{"compound": "Ba4CaZn", "space_group": "P4/mmm", "method": "r²SCAN", "bulk modulus K [GPa]": 12}
{"compound": "A15 niobium-germanium", "method": "PBEsol", "bulk modulus K [GPa]": 189}
{"compound": "Ni2CuAl4", "space_group": "C2/m", "method": "HSE06", "bulk modulus K [GPa]": 133}
{"compound": "Sc2IrNi2Pt", "space_group": "C2/m, #12", "method": "r²SCAN", "bulk modulus K [GPa]": 188}
{"compound": "CoCuPt2NiAl5", "space_group": "Amm2, #38", "method": "PBEsol", "bulk modulus K [GPa]": 175}
{"compound": "YLu3S4Te2", "space_group": "C2, #5", "method": "PET-OMat-S (machine-learned potential)", "bulk modulus K [GPa]": 47}
{"compound": "Mg2Y2Ag3Au", "space_group": "I4mm, #107", "method": "MACE-MPA-0 (machine-learned potential)", "bulk modulus K [GPa]": 56}
{"compound": "SrAg2In5", "space_group": "Immm", "method": "PET-MAD-S 1.6 (machine-learned potential)", "bulk modulus K [GPa]": 57}
{"compound": "LaYSeS", "space_group": "R3m, #160", "method": "PBEsol", "bulk modulus K [GPa]": 87}
{"compound": "ordered Al0.5Ga1.5S3", "space_group": "Cm, #8", "method": "r²SCAN", "bulk modulus K [GPa]": 34}
{"compound": "AgAl3As2Se2", "space_group": "P-4m2, #115", "method": "PET-MAD-S 1.6 (machine-learned potential)", "bulk modulus K [GPa]": 61}
{"compound": "Fe6Pt5Ni", "space_group": "Immm, #71", "method": "PBEsol", "bulk modulus K [GPa]": 230}
{"compound": "CaGeSeO6", "space_group": "P312, #149", "method": "PBEsol", "bulk modulus K [GPa]": 121}
{"compound": "KBiSTe", "space_group": "R3m", "method": "PBEsol", "bulk modulus K [GPa]": 33}
{"compound": "HfZrMoO6", "space_group": "Cm, #8", "method": "MACE-MPA-0+D3(BJ) (machine-learned potential)", "bulk modulus K [GPa]": 206}
{"compound": "LaCuO3", "space_group": "Ama2, #40", "method": "MACE-MPA-0 (machine-learned potential)", "bulk modulus K [GPa]": 120}